{"compound": "As substituting for Si at the Σ5 (210)[001] symmetric tilt grain boundary in diamond-cubic Si", "system": "substituting on the most open Si site, charge +1, one solute atom per 0.99 nm²", "method": "DFT (r2SCAN)", "remark": "not checked against measurements; no finite-size charge correction", "E_seg relative to a substitutional site in bulk Si (negative if bound) [eV]": 0.04}